Calculated properties

Calculations on MoSi2-type Au2Al ((001) in-plane biaxial strain of +1%) with HSE06 yield a lowest optical phonon frequency at Γ (imaginary shown as negative) of 87.62 cm^-1.
Calculations on ZrVSn (space group I4/mmm) with LDA (remark: doubtful: it includes the strain energy of another functional's geometry) yield a formation energy per atom of -0.3 eV per atom.
With HSE06, we obtain for Au2Al2SeS3 (space group Cm) a computed lowest direct band-gap energy E_dir of 3.196 eV.
Calculations on AlB2P2As (space group I-4m2) (+2% (001) biaxial strain, out-of-plane dimension fixed) with GW (G₀W₀@r2SCAN) yield a computed lowest direct band-gap energy E_dir of 1.585 eV.